DFT results

According to DFT (LDA), half-Heusler LaPtBi (F-43m) has a lowest zone-centre optic mode frequency (negative when imaginary) of 91.24 1/cm. At the PET-OMat-S (machine-learned potential) level, sinoite (disilicon dinitride oxide) ([100] axis strained uniaxially by -1%) shows a lowest zone-centre optic mode frequency (negative when imaginary) of 173.7 1/cm. At the DFT-PBE level, zinc silicon nitride (#160) shows a lowest zone-centre optic mode frequency (negative when imaginary) of 165.6 1/cm. At the DFT-PBE level, rhombohedral Sb (R-3m) shows a lowest zone-centre optic mode frequency (negative when imaginary) of 104.1 1/cm. At the DFT-PBEsol level, ordered Al0.25Ga0.75P (#215) (biaxially strained by +3% in the (001) plane, cell otherwise fixed) shows a lowest zone-centre optic mode frequency (negative when imaginary) of 100.4 1/cm. According to DFT-PBE, nickeline (NiAs) (P63/mmc) (-3% biaxial strain in the (0001) plane) has a lowest zone-centre optic mode frequency (negative when imaginary) of 147.0 1/cm. According to MACE-MPA-0 (machine-learned potential), As3La3PbS (#187) has a lowest zone-centre optic mode frequency (negative when imaginary) of -26.44 1/cm. At the EAM (force field) level, L12 FePd3 (Pm-3m) shows a lowest zone-centre optic mode frequency (negative when imaginary) of 134.7 1/cm.